Calculated properties

- (Ca, W)-codoped t-ZrO₂ (P42/nmc) with dopants on 6.25% and 6.25% of cation sites, respectively, zero external stress, random alloy modelled by one Zr₂₈Ca₂W₂O₆₄ SQS: HSE06 on r2SCAN+rVV10 geometries (remark: not checked against measurements) calculated bandgap energy (counting any defect levels) 4.3 eV
- fluorinated bixbyite-type In₂O₃(111) with a bridging F density of 3.4 nm⁻², recoil ejection of O from the surface, single trajectory, O bonded to 3 In atoms of the slab and 0.63 Å lower than the highest atom, given 6.958 eV of kinetic energy along the outward normal, 1.78 nm² supercell, T = 0 K: r2SCAN molecular dynamics normal kinetic energy of the O atom at 5.99 fs 6.10 eV, normal kinetic energy of the O atom at 12.8 fs 3.95 eV, normal kinetic energy of the O atom at 20.12 fs 2.18 eV, normal kinetic energy of the O atom at 31.84 fs 1.26 eV, normal kinetic energy of the O atom at 46.86 fs 0.72 eV, normal kinetic energy of the O atom at 67.73 fs 0.42 eV
- amorphous ternary oxide containing indium and zinc in a mole ratio of 1 to 1, O atom (bonded to 1 In and 3 Zn; 3.28 Å from the defect) at an O vacancy holding one H (charge +1; as H on metal; the missing O was bonded to 1 In and 2 Zn; nearest metals Zn at 1.7 Å, Zn at 1.9 Å, In at 2.2 Å, Zn at 3.3 Å and Zn at 3.5 Å): HSE06 on r2SCAN geometries (remark: such values missed their lab check; a learned potential made the glass) NQCC C_Q for ¹⁷O -2.68 MHz
- hydroxylated (001) face of anatase-phase TiO₂ bearing 4.7 terminal OH groups per square nanometer, C atom (in C8H24N4Ta; bonded to 3 H and N; one of 8 alike) of the adsorbed product of the step O-H* + Ta(NMe2)5 → O-Ta(NMe2)4* + HNMe2, coverage 0.78 × 10¹⁴ cm⁻²: r2SCAN ΔSCF on r2SCAN+rVV10 geometries (remark: its lab check passed, but had no case like this; the real surface's full reconstruction is left out; the product may have lower forms) C 1s core ionization energy (relative to the vacuum level of the surface with no adsorbate, calibrated using one experimental peak) 291.26 eV
- clean Ru(0001) surface, band of the antisymmetric C-H stretch of CH3 bonded to In (4 modes per cell) at the reacting site after the step InMe3 → InMe2* + Me*, simulation cell of 1.0 nm²: r2SCAN+rVV10 (remark: the product may have lower forms) mean bond length ⟨r⟩ of the stretching bonds 1.092 Å, bond-projected interatomic force constant in Cartesian coordinates 30.8 eV/Å²
- thermal ALD of MoSi2 on Mo/Si-terminated tetragonal MoSi2(110) from Mo((CH3)3CN)2(N(CH3)2)2, then Si2Cl6, then H2, doses: 10 Pa for 2 s then 100 Pa for 10 s then 100 Pa for 10 s, with 5 s purges: a mean-field microkinetic model on r2SCAN+rVV10//rev-vdW-DF2 (worse than guessing on published processes) (remark: this model missed its lab check; growth from the precursor alone may be false; the model has no sink for the precursor's carbon, so any that stays limits growth; some by-products' volatility is assumed; saturation is unsure, as dense layers rebuild the surface; no growth of MoSi2, with solid Si3N4 favoured; that may be false, as this functional puts deposition too far uphill) net Mo atom uptake per ALD cycle at 400 °C 0.0062 atoms/nm², net Si atom uptake per ALD cycle at 400 °C 0.013 atoms/nm²
- gallium phosphide, manganese substitutional on gallium (MnGa), charge 0, spin 2, about C3v symmetry, nucleus: Ga with 4 P at 2.33 to 2.36 Å, 3.9 Å from the atom with the most spin, mean of 6 alike: PBEsol on HSE06 geometries atomic spin population (Voronoi partitioning) 0.018 electrons
- diffusion of boron in bulk copper: DFT (PBEsol) (remark: the same calculation in r2SCAN missed its lab check) relative stability of substitutional B (energy above the lowest-energy B state there) 0.09 eV, excess energy of B on an interstitial site over the most favorable B configuration there 0.00 eV
- incoming H atom adsorbed on Ir(211) with 3.7 B per nm² already on the surface, A = 1.09 nm²: optB88-vdW//rev-vdW-DF2 (remark: the same calculation in rev-vdW-DF2 missed its lab check on clean surfaces) ΔEf (vs. H₂(g)) -0.65 eV, adsorption energy penalty vs. the clean surface (positive = weaker binding) 0.07 eV
- gas-phase ligand exchange between ZrHCl₃ and AlH₃ to form ZrH₂Cl₂ and AlH₂Cl: CCSD(T)//ωB97X-D3(BJ) (remark: not checked against measurements) enthalpy change from reactants to products at 298 K 52.0 kJ mol⁻¹
- hydrolysis of the Si-Si bond in Si(SiH₃)F₂-SiH₃ (a cluster model of silicon) in aqueous solution, associative reaction in pure water with 4 more waters included explicitly: DLPNO-CCSD(T)/CBS//B3LYP-D4 plus ωB97M-V/SMD solvation (remark: this method missed its lab check) Δ‡G at 25 °C (greatest increase from the reactants or any preceding local minimum) 89.4 kJ mol⁻¹, lg(k/s⁻¹) per bond from Eyring theory in pure H2O at 25 °C -2.9
- ordered ZnSe₀.₂₅S₀.₇₅ (P-43m), tin substitutional on zinc (SnZn), atomically ordered alloy: DD-RSH-CAM (remark: a charge may not be stable) spectral width of the emission at T = 300 K (h⁺ capture, initial q = +1) 0.50 eV
- ordered Ga₀.₈₇₅Al₀.₁₂₅As (F-43m), silver substitutional on aluminum (AgAl), atomically ordered alloy: hybrid DFT (HSE06) (remark: this charge state isn't settled) nearest-neighbour Ag–As distance, charge state +1 2.49 Å, Ag dopant offset from the lattice site at q = +1 0.01 Å
- ZnS (wurtzite), Mg content 16.7% of cation sites, zero external stress, random alloy modelled by one Zn₄₀Mg₈S₄₈ SQS: hybrid DFT (HSE06) (remark: not checked against measurements) square of the thickness-mode electromechanical coupling factor kt 0.6 %
- gallium nitride, aluminum–hydrogen complex (Al_Ga–Hᵢ), total magnetic moment 1 μB for q = 0 and 0 μB for q = -1: DFT (r2SCAN) (remark: one charge is never the lowest (negative U); the pair isn't bound at some charges; such barriers missed their lab check, and real ones can be far lower) classical activation energy for electron capture at charge 0, from the CC diagram 0.00 eV, Marcus barrier for electron capture in charge state 0 0.00 eV, hole capture barrier Eb (classical, CCD, initial charge state q = -1) 0.18 eV, Marcus-theory energy barrier to hole capture, initial charge -1 0.06 eV
- ordered Mg₀.₂₅Zn₀.₇₅Se (P-43m), antimony substitutional on magnesium (SbMg), atomically ordered alloy: hybrid DFT (HSE06) (remark: a charge may not be stable; the host's gap may be too narrow) E(3+/2+) - E_VBM 0.17 eV, E_CBM - E(3+/2+) 2.46 eV, acceptor ionization energy (0/-) 2.54 eV, E_CBM - E(0/-) 0.10 eV
- the reaction Al(hfac)Cl2* → Al(hfac)Cl* + Cl* on Al/Cu-terminated η2-CuAl(001) (axes b < c < a), hfac: hexafluoroacetylacetonate: rev-vdW-DF2 length of the breaking Al-Cl bond in the transition state 3.27 Å, ν_imag of the transition state (magnitude, slab frozen) 11 cm-1, net charge on the adsorbate at the saddle point (Bader partitioning) -2.17 e, ΔE_ZPE‡ for the forward reaction 0.00 eV
- bare α-Al2O3(0001), reaction Al* + B(CH3)3(g) → [1 B in Al's place]* + Al(CH3)3(g) at a top Al atom (originally bonded to 3 O), 1.37 nm² cell: RPBE//r2SCAN+rVV10 (remark: not checked against measurements) conversion reaction energy 0.37 eV
- gas-phase reaction TaCl4(NHMe) → TaHCl4 + HN=CH2: PBE0-D3(BJ) (remark: not checked against measurements; the saddle lies below the separated products) ΔS‡ (298 K, 1 bar), one step -10 J/(mol K)
- zirconium silicate (I4₁/amd), lanthanum–yttrium complex (LaZr–YZr), lowest-energy configuration for each charge state: HSEsol (remark: the supercell may bias an open shell's anisotropy; not checked against measurements) strain derivative of the defect formation energy, dE_f/dε, for biaxial tension in the (001) plane, q = +1, EF at the VBM -430 meV/%, strain derivative of the defect formation energy for uniaxial stress along [100] (tensile strain positive), charge state +1, EF at the VBM, minimum over defect orientations -226 meV/%, max ∂E_form/∂ε for [100] uniaxial stress, tension positive, maximum taken over orientations, charge state q = +1, εF = VBM -181 meV/%
- a-SiO₂ (1 OH per 6 Si, Si₃₆O₇₅H₆ supercell), reaction Si-OH + H2S → Si-SH + H2O of one molecule with one Si-OH bond, average of 3 typical bonds: PBE0-D3(BJ) on r2SCAN+rVV10 geometries (remark: the same calculation in r2SCAN+rVV10 missed its lab check on reaction energies; the glass is a bond-switching model) reaction energy (relative to the gas-phase molecule and pristine glass, by-product in the gas phase, negative if exothermic) 0.57 eV
- O-deficient, Pr-doped monoclinic Hf₀.₅Zr₀.₅O₂ (P21/c), 6.25% of cation sites holding Pr and 1.56% of O sites empty for charge neutrality, zero external stress, random alloy modelled by one Hf₁₅Zr₁₅Pr₂O₆₃ SQS: HSE06 on r2SCAN+rVV10 geometries (remark: not checked against measurements; 4f levels left out) HOMO offset relative to the polar orthorhombic Pca2_1 phase, with levels aligned at the anions 0.01 eV, conduction-band-minimum shift from the polar Pca21 phase's value, anion-aligned 0.24 eV
- amorphous SiO2 on amorphous InGaZnO4 (model 2), O atom (bonded to 1 H at 0.98 Å, 1 In at 2.06 Å and 1 Ga at 2.12 Å; bonded to the added H; 1.6 Å into the amorphous InGaZnO4 from the interface) at a Ga vacancy with added H (charge +2; spin moment 2 μB; 2.2 Å into the amorphous InGaZnO4 from the interface) in a stack: hybrid DFT (HSE06) (remark: one small model of the interface; includes a wider rearrangement of the stack; atoms move off their sites) O IAO charge (ground state) -0.79 e
- platinum (Fm-3m), interstitial bromine atom (Brᵢ), in equilibrium with HBr and H₂ at 1 bar each, compound phases excluded: DFT (r2SCAN) (remark: not checked against measurements; run without spin, though r2SCAN would give the crystal moments; the small cell strains the interstitial, raising its energy) log₁₀ ceq (dissolved Br atoms per host atom, T = 100 °C) -104.2, log₁₀ ceq (dissolved Br atoms per host atom, T = 400 °C) -60.2, log₁₀ ceq (dissolved Br atoms per host atom, T = 800 °C) -39.7